When a monoclinic Y-Co-Ga compound Y4Co4Ga(010) slab (C2/m) (4.0 Å film) is calculated with HSE06, the work function is 3.09 eV.
When 3R beta-CuCNS (R3m) is calculated with HSE06, the calculated widest gap near the Fermi level is 3.416 eV and the calculated gap between filled and empty levels is 3.416 eV. Experimentally, it has an optical gap of 3.6 eV (β, p-type, absorption edge at 345 nm, diffuse reflectance).
When substitutional S on the O site (S_O) (3-fold site) in rhombohedral yttrium bismuth oxide (Y6BiO12) (R-3) (8.33% S) is calculated with mBEEF, the density of states within about 0.4 eV of the Fermi level is 0.465 states/eV per atom.
We ran PBEsol on a cubic Zr-Au-Al compound ZrAu2Al(110) slab (Fm-3m) (7.0 Å film) and found that its surface energy is 1.47 J/m².
We ran r2SCAN on orthorhombic Sr-Zn compound SrZn3 (Pmmn) and found that its energy of formation is -0.23 eV per atom.
We ran r2SCAN on a trigonal Ti-Ni compound Ti5Ni7(10-10) slab (P-3m1) (8.2 Å film) and found that its calculated band gap is 0.00 eV.
We ran HSE06 on SnGe3C2 (P3m1) and found that its density of states within about 0.4 eV of the Fermi level is 0.108 states/eV per atom.
When a neutral Se-site vacancy (V_Se) (site 2 of 6) in trigonal Al2 Ga2 Se3 Te1 (P3m1) (48-atom cell, from the pure elements) is calculated with SCAN (remark: doubtful: it includes the strain energy of another functional's geometry), the defect formation energy is 3.24 eV.
When a slab model of the (001) surface of Ba-Sn-Bi compound BaSnBi2 (about 9 Å thick (on the ordered crystal's own axes), with Sb for the outermost Bi) is calculated with rev-vdW-DF2, the work function is 3.76 eV.
We ran N12-SX on a two-dimensional structure of monoclinic Pt3 S5 Se1 (Cm) (1 layer) (remark: doubtful) and found that its electron affinity is 3.83 eV.
We ran HSE06 on substitutional B on the C site (B_C) in tetragonal C1 Ge4 Si4 Sn1 (I-4m2) (1 in 5) and found that its density of states within about 0.4 eV of the Fermi level is 0.099 states/eV per atom.
We ran PBEsol+DMFT on substitutional vanadium on the Sb site (3-fold site) in stibnite (Sb2S3) (6.25% V) and found that its largest lasting moment of a d shell in the paramagnet is 2.118 μB and its largest instantaneous moment of a d shell is 2.411 μB.
We ran LDA on orthorhombic Ta-W-Ir-Co compound TaWIr3Co3 (Amm2) and found that its net moment is 0.00 μB per atom.
We ran HSE06 on the (100) surface of Zr8Au (I4/mmm) (9.5 Å film) and found that its calculated band gap is 0.00 eV.
When CsSnSb (P63mc) is calculated with WC, the hole mass (harmonic mean over directions) is 0.200 m_e.
When substitutional Hg on the In site (Hg_In) (site 1 of 2) in tetragonal Zr-Ag-In compound Zr5AgIn4 (P4/mmm) (1 in 16) is calculated with r2SCAN+SOC (remark: doubtful: it includes the strain energy of another functional's geometry), the substitution energy is 0.18 eV.
When a (10-11)-oriented surface of hexagonal zirconium chromium germanide (ZrCr6Ge6) (P6/mmm) (3.8 Å film) is calculated with PBEsol, the density of states within about 0.2 eV of the Fermi level is 0.517 states/eV per atom.
We ran PBEsol on trigonal magnesium mercury zinc telluride (MgHg3Zn2Te6) (P3m1) and found that its lattice constant a is 4.491 Å and its lattice constant c is 22.05 Å.
When a (10-10)-oriented surface of trigonal magnesium zinc oxide (MgZn2O3) (P-3m1) (10.4 Å film) is calculated with PBEsol, the ionization potential is 5.23 eV.
We ran LDA on SrRhZnIn (R3m) and found that its density of states within about 0.4 eV of the Fermi level is 0.547 states/eV per atom.
We ran r2SCAN on a slab model of the (11-20) surface of indium gold cobalt antimonide (In2AuCoSb2) (about 9 Å thick (on the ordered crystal's own axes), with Ag for the outermost In) and found that its net moment is 0.18 μB per atom.
We ran MACE-MPA-0 (machine-learned potential) on the neutral O interstitial (O_i) in monoclinic zirconium tantalum carbide (Zr3Ta5C8) (Cm) (48-atom cell, from the pure elements) and found that its defect formation energy is 0.78 eV.
When a neutral Cl-site vacancy (V_Cl) in rock salt KCl (Fm-3m) (32-atom cell) is calculated with mBJ, the net spin moment of the cell is 1 μB and the largest spin moment on one atom is 0.003 μB.
We ran PBEsol on a neutral Rb-site vacancy (V_Rb) (16-fold site) in tetragonal Rb-Hg compound Rb5Hg19 (I4/m) (24-atom cell) and found that its density of states within about 0.4 eV of the Fermi level is 0.345 states/eV per atom.
When a trigonal Cs1 H1 Na1 P1(11-20) slab (P3m1) (15.2 Å film) is calculated with HSE06, the calculated smallest direct gap is 1.659 eV.
We ran PBEsol on a tetragonal Ir-Pt compound Ir4Pt5(100) slab (I4/mmm) (8.2 Å film) and found that its work function is 5.26 eV.
We ran HSE06 on substitutional La on the Sc site (La_Sc) (next to 8 Al) in orthorhombic Sc-Ag-Al compound Sc4AgAl3 (Pmmm) (1 in 16) and found that its density of states within about 0.4 eV of the Fermi level is 0.463 states/eV per atom.
When orthorhombic barium lanthanum vanadium oxide (BaLaVO4) (Cmcm) is calculated with HSE06, the net moment is 0.29 μB per atom.
We ran PBEsol on a cubic Ru-Co-Cu-Al compound RuCoCuAl(110) slab (F-43m) (8.2 Å film) and found that its mean distance to the nearest neighbour is 2.490 Å, its distance between the film's outermost nuclei is 6.820 Å and its shortest distance between two atoms is 2.471 Å.
We ran r2SCAN+SOC on HfNiZn11 (P-1) and found that its density of states within about 0.4 eV of the Fermi level is 0.296 states/eV per atom.
We ran PBEsol on monoclinic Ge1 Se4 Sn3 (P2/c) (remark: without LO-TO splitting) and found that its top optical phonon is 148 cm⁻¹.
When monoclinic palladium niobium sulfide (PdNb2S6) (C2/m) is calculated with r2SCAN, the density of states within about 0.4 eV of the Fermi level is 0.138 states/eV per atom.